Computed values

ZrNbCN [P4/mmm], P4/mmm order with 67% unlike pairs by optB88-vdW (remark: doubtful: it includes the strain energy of another functional's geometry) -> energy relative to the P4mm ordering with 17% unlike pairs 29.16 meV/atom